[GFN1-xTB (tight binding)] In3AlN4 in R3m, -0.8% biaxial strain in the (0001) plane: energy relative to the unstrained cell = 0.906 meV/atom, mean in-plane stress, positive in tension = -1.157 GPa